Computed values

Crystal; Space group; Case; Functional; Remark; Result
regular As-As bond with an added N atom near the Al2O3/As-terminated In0.5Ga0.5As(001) interface; -; 1.2 Å into the In0.5Ga0.5As from its upper (001) interface with Al2O3, arsenic-terminated (interface 1); DFT (r2SCAN); "one site in one model; not checked against measurements"; "binding energy (positive if bound) relative to a free N atom (Fermi level at the VBM of In0.5Ga0.5As) 3.56 eV; binding energy (positive if bound) relative to a free N atom (Fermi level at mid-gap of In0.5Ga0.5As) 3.66 eV; binding energy (positive if bound) relative to a free N atom (Fermi level at the CBM of In0.5Ga0.5As) 3.75 eV"
the reaction CO* → C* + O* on Mo(110) precovered with 8.9 Cl per nm²; -; 1.12 nm² cell; harmonic transition-state theory on rev-vdW-DF2; "this method missed its lab check on clean surfaces' barriers; the surface itself rearranges; the layer rearranges into a higher form than its reference, and a lower one may exist; the barrier may be too high, as the path starts above the reactants' lowest state"; log10 of the backward rate constant in s⁻¹ (300 °C, per site at unit coverages) -11.1
a-In–Ga–Zn–O with cation ratio In:Ga:Zn = 3:1:1; -; Zn atom (bonded to 4 O at 2.00 to 2.07 Å), quenched structure 5, no defects; r²SCAN with semicore states; "such values missed their lab check; a learned potential made the glass"; quadrupole coupling C_Q of ⁶⁷Zn 10.0 MHz
NiSi2; Fm-3m; fluorite-type structure, in shear on (111) along [11-2], other stresses relaxed; DFT (r2SCAN); -; shear modulus (at small strain) 41 GPa
ZrSi2 (zirconium disilicide); Cmcm; vacancy-assisted Ti migration, on Zr's site, paired with a Zr vacancy, axes c < a < b; DFT (r2SCAN); not checked against measurements; solute-vacancy binding energy (positive if they attract) 0.15 eV
interstitial H near the interface of nitrided SiO2 on Si(110); -; position 5.1 Å into a-SiO2 from interface 2, 1 O nearest neighbours at charge +1, 1 Si nearest neighbours at charge -1, E_F at the top of the Si valence band, chemical potential set by H2 molecules; DFT (r2SCAN); "one site in one model; not checked against measurements"; formation energy (charge 0) 2.26 eV
an O vacancy near the interface of orthorhombic HfO2(100) on amorphous SiO2; -; 1.9 Å into the amorphous SiO2 from interface 1, total charge +1, reaction: Si-H-Si → Si-Si + H on a nearby anion; hybrid DFT (HSE06); "one path at one site in one model; not checked against measurements"; "forward barrier 1.61 eV; reverse barrier 3.54 eV; reaction energy (final less initial state) -1.94 eV"
4H-silicon carbide; P6_3mc; complex formed by a F interstitial and Mg substituting for Si (F_i–Mg_Si), 4H polytype, charge +1, C1 but nearly Cs symmetry, local vibrational mode: the 4th highest of 5, in a phonon gap; DFT (r2SCAN); "its lab check passed, but had no case like this; the ground state's spin is unsure"; "isotope shift of the harmonic wavenumber (²⁶Mg in place of ²⁴Mg at the defect's Mg) -5.7 cm-1; isotope shift of the harmonic wavenumber (¹³C in place of ¹²C at a C 1.46 Å from the defect's F) -7.7 cm-1"
interstitial O near the interface of SiO2 on 4H-SiC(11-20); -; 1.1 Å into the 4H-SiC from interface 2, bonded to 2 Si at charge 0, bonded to 2 Si at charge -2, Fermi level at the VBM of 4H-SiC, against O2 molecules; HISS; "one site in one model; the defect moves or rebonds away from this site; not checked against measurements"; formation energy (charge 0) 0.42 eV
rhombohedral LAO; R-3c; complex formed by a H interstitial and Sr substituting for La (H_i–Sr_La), lowest-energy configuration for each charge state; DD-r²SCAN; "rough, as the host's stress is far from linear; the pair may not be bound; not checked against measurements"; "lowest principal value of the elastic dipole (positive if it expands the crystal) (charge -2, Fermi level at the valence band top) -1.4 eV; middle principal value of the elastic dipole (positive if it expands the crystal) (charge -2, Fermi level at the valence band top) 13.0 eV; highest principal value of the elastic dipole (positive if it expands the crystal) (charge -2, Fermi level at the valence band top) 15.6 eV"
amorphous In-Ga-Zn oxide (In:Ga:Zn = 1:2:1); -; "In atom (bonded to 6 O; to 5 O without the defect; 3.02 Å from the defect) at interstitial H (charge -1; as a hydroxyl; nearest metals Ga at 2.5 Å, In at 2.7 Å, In at 3.0 Å, Ga at 3.1 Å and Zn at 3.1 Å)"; HSE06 on r²SCAN geometries; "such values missed their lab check, which had only other elements; a learned potential made the glass; it may ionize in a larger cell; metals trap two of the electrons, and in HSE06 such forms are almost never as stable as charge +1"; quadrupole coupling C_Q of ¹¹⁵In -320 MHz
amorphous In-Zn-O with In:Zn = 2:1; -; mean spectrum of 64 random O atoms, defects: none, broadening: 1 eV, energy calibration: ZnO peak (expt.); r²SCAN with half a core hole; "not checked against measurements; a learned potential made the glass"; "peak cross-section of the O K-edge absorption (1st of 2 peaks) 0.95 Mb; peak cross-section of the O K-edge absorption (2nd of 2 peaks) 0.87 Mb"